PBEsol+SOC run on NpYSb2 (#123) finished: net magnetic moment = 0.9 μB per atom
DFT-PBEsol run on MnZrS3 (P21/m), (100) surface, 13.9 Å film finished: net magnetic moment = 0.9 μB per atom
DFT (LDA) run on Cd3Ce (#139) finished: net magnetic moment = 0.2 μB per atom
DFT-HSE06 run on WMn2Ga (P4/mmm), (110) surface, 6.3 Å film finished: net magnetic moment = 1.5 μB per atom
DFT-PBEsol run on CoCu5Al4 (C2/m), (010) surface, 5.9 Å film finished: net magnetic moment = 0.0 μB per atom
r2SCAN+rVV10 run on In2CoSc3 (#123), (110) surface, 9.0 Å film finished: net magnetic moment = 0.0 μB per atom
mBEEF run on Y3Co2Zn (P4/mmm), (110) surface, 4.7 Å film finished: net magnetic moment = 0.2 μB per atom
DFT-PBEsol run on double perovskite ReLa2LiO6, (010) surface, 5.7 Å film finished: net magnetic moment = 0.0 μB per atom
HSE12s run on CrLiCs2Br6 (#164), (11-20) surface, 11.2 Å film finished: net magnetic moment = 0.3 μB per atom
BEEF-vdW run on NiFe (I41/amd) finished: net magnetic moment = 1.7 μB per atom [experiment: Fe0.5Ni0.5 (alloy, Fm-3m): saturation moment per atom 1.56 μB (single crystal, 300 K, disordered, volume magnetization)]
DFT-HSE06 run on LuFeNO (P4/mmm) finished: net magnetic moment = 1.0 μB per atom
DFT-PBEsol run on Sn5V3Ge (#5) finished: net magnetic moment = 0.1 μB per atom
DFT-HSE06 run on AuNi (#129), (110) surface, 8.0 Å film (remark: doubtful: the cells may be in different spin or electronic states, so their differences needn't come from the stated change) finished: net magnetic moment = 0.5 μB per atom
DFT (LDA) run on MnNi5Ga2 (Fmmm) finished: net magnetic moment = 0.5 μB per atom
DFT-r2SCAN run on Cu5Pt6Sb, film, in (001) orientation,, about 12 Å thick (on the ordered crystal's own axes), with Ni for the outermost Cu finished: net magnetic moment = 0.2 μB per atom
DFT-PBEsol run on CoPt2Ni3 (P-3m1), (10-10) surface, 9.1 Å film finished: net magnetic moment = 0.8 μB per atom
DFT-PBEsol run on Ni5Pt2Fe2, film, in (100) orientation,, about 12 Å thick (on the ordered crystal's own axes), with Pd for the outermost Ni finished: net magnetic moment = 1.0 μB per atom
DFT-r2SCAN run on Al3NiCoRh (#99), (110) surface, 6.2 Å film finished: net magnetic moment = 0.1 μB per atom
DFT-r2SCAN run on Zr2MnRh (P4/mmm), (110) surface, 6.8 Å film finished: net magnetic moment = 0.6 μB per atom
BEEF-vdW run on Ga2In2V (#69) finished: net magnetic moment = 0.1 μB per atom
r2SCAN+rVV10 run on PdNi4Cu4 (I4/mmm), (001) surface, 7.1 Å film finished: net magnetic moment = 0.3 μB per atom
DFT-r2SCAN run on TiCo2Si (Fm-3m), (110) surface, 8.0 Å film finished: net magnetic moment = 0.3 μB per atom
DFT-PBEsol run on Sn2VBaF8 (#2), (010) surface, 16.5 Å film finished: net magnetic moment = 0.2 μB per atom
DFT-HSE06 run on MnAsSe4 (P-1) finished: net magnetic moment = 0.4 μB per atom
DFT-PBEsol run on RuMnCrSb (#216) (remark: doubtful) finished: net magnetic moment = 0.5 μB per atom
DFT-PBEsol run on Ti2CrTe4 (#12), (110) surface, 3.6 Å film finished: net magnetic moment = 0.9 μB per atom
DFT-PBEsol run on Sr3Co2O4Cl2, (101) film, about 8 Å thick, with Ni for the outermost Co finished: net magnetic moment = 0.3 μB per atom
DFT-r2SCAN run on nickel trifluoride, film, in (11-20) orientation,, about 10 Å thick, with Cl for the outermost F finished: net magnetic moment = 0.4 μB per atom
BLYP run on Ir4Mn (#87) (remark: not the ground state) finished: net magnetic moment = 0.6 μB per atom
DFT-PBEsol run on CuPtCo (#107) finished: net magnetic moment = 0.7 μB per atom
DFT-PBEsol run on MnCoCaGe2 (#119), (100) surface, 7.9 Å film finished: net magnetic moment = 0.6 μB per atom
DFT-r2SCAN run on WZrMn2O8 (#65), (010) surface, 7.0 Å film (remark: not the ground state) finished: net magnetic moment = 0.7 μB per atom